Task: estimate the PBE+U result for VAgF₆ (space group P4₂nm).
Answer: total magnetic moment per atom 0.00 μB per atom

Q: What does PBE+rVV10L give for VNbTi₂O₈ (space group Immm) (-1.6% (010) biaxial strain)?
A: The total magnetic moment per atom is 0.17 μB per atom.

Q: What does DFT (PBE) give for Mn₄V₃Ta₃Ge₆ (space group P-62m)?
A: The total magnetic moment per atom is 0.57 μB per atom.

Task: estimate the PBE+D3(BJ) result for Sn₂VS₆ (space group P-3m1) (+1% (0001) biaxial strain).
Answer: total magnetic moment per atom 0.11 μB per atom

Task: estimate the revPBE result for Cu₃Co (space group Cmmm).
Answer: total magnetic moment per atom 0.37 μB per atom

Q: What does DFT (PBE) give for ordered Cs₀.₅Rb₀.₅Fe₂As₂ (space group Cmmm) (-2.4% (100) biaxial strain)?
A: The total magnetic moment per atom is 0.33 μB per atom.

Q: What does r2SCAN meta-GGA give for CrNaO₂ (space group C2/m) (-1.5% strain applied along the [001] axis)?
A: The total magnetic moment per atom is 0.00 μB per atom.

Task: estimate the WC result for MnFe2Co (space group Pmmm) (-1.5% uniaxial strain along [100]).
Answer: total magnetic moment per atom 2.00 μB per atom

Q: What does BLYP give for calcite-type FeBO₃ (space group R-3c) (remark: not the ground state)?
A: The total magnetic moment per atom is 0.99 μB per atom.

Q: What does HSE06 hybrid DFT give for Cr₃VC₄ (space group Pmmm)?
A: The total magnetic moment per atom is 0.83 μB per atom.

Task: estimate the DFT (PBE) result for Co₂N₃ (space group P-3m1).
Answer: total magnetic moment per atom 0.15 μB per atom

Task: estimate the DFT (PBEsol) result for CoFeMn (space group I4mm) (-1% strain applied along the [110] axis) (remark: doubtful).
Answer: total magnetic moment per atom 0.31 μB per atom

Task: estimate the DFT (PBE) result for Ru₃VZr₂Si₃ (space group Amm2) (-2.4% (001) biaxial strain).
Answer: total magnetic moment per atom 0.05 μB per atom

Q: What does DFT (PBEsol) give for VInLi₂ (space group P6₃/mmc) (external pressure of 2 GPa)?
A: The total magnetic moment per atom is 0.69 μB per atom.

Task: estimate the r2SCAN meta-GGA result for MnCoPdNi (space group Pmm2) (+2% biaxial strain in the (010) plane).
Answer: total magnetic moment per atom 1.72 μB per atom

Task: estimate the DFT (PBE) result for CuCo (space group R-3m).
Answer: total magnetic moment per atom 0.79 μB per atom

Q: What does DFT (PBEsol) give for NiPdMnFe (space group Pmmm)?
A: The total magnetic moment per atom is 1.91 μB per atom.

Q: What does WC give for Ni₄Co₃Mn₃ (space group P4mm)?
A: The total magnetic moment per atom is 1.12 μB per atom.

Q: What does DFT (PBE) give for InMn₂NaS₄ (space group I-42m)?
A: The total magnetic moment per atom is 0.00 μB per atom.

Task: estimate the DFT (PBEsol) result for LuNi5 (space group P6/mmm).
Answer: total magnetic moment per atom 0.19 μB per atom

Q: What does DFT (PBEsol) give for PtVTe₄ (space group P2/m) (+1.5% strain applied along the [001] axis)?
A: The total magnetic moment per atom is 0.27 μB per atom.

Task: estimate the PBE+rVV10L result for V₃SnGe₄ (space group P-43m).
Answer: total magnetic moment per atom 0.36 μB per atom

Task: estimate the DFT-LDA result for RuIr2NbO8 (space group Cmm2).
Answer: total magnetic moment per atom 0.00 μB per atom

When Fe0.8Ni0.2 (alloy) is measured, the saturation moment per atom is 2.22 μB.
Q: What does DFT (PBE) give for NiFe₄ (space group R-3m) (remark: doubtful)?
A: The total magnetic moment per atom is 2.18 μB per atom.

Q: What does DFT-LDA give for TaTiCrN₃ (space group P-3m1)?
A: The total magnetic moment per atom is 0.32 μB per atom.

Task: estimate the DFT (PBE) result for TaFeCaPbO₆ (space group F-43m) (remark: doubtful).
Answer: total magnetic moment per atom 0.10 μB per atom

Task: estimate the optB86b-vdW+U result for MgCd2CoO4 (space group Cm).
Answer: total magnetic moment per atom 0.00 μB per atom

Q: What does DFT (PBE) give for ReWSe₄ (space group P-6m2)?
A: The total magnetic moment per atom is 0.00 μB per atom.

Task: estimate the DFT-LDA result for Ni₄PdMn₃ (space group Cmmm).
Answer: total magnetic moment per atom 1.58 μB per atom

Q: What does optB86b-vdW give for VNaSe₂ (space group R-3m)?
A: The total magnetic moment per atom is 0.50 μB per atom.

Task: estimate the DFT (PBEsol) result for CuSm₂S₄ (space group I4/mmm).
Answer: total magnetic moment per atom 1.47 μB per atom

Q: What does optB88-vdW+U give for NiMnC₂O₆ (space group R-3)?
A: The total magnetic moment per atom is 0.30 μB per atom.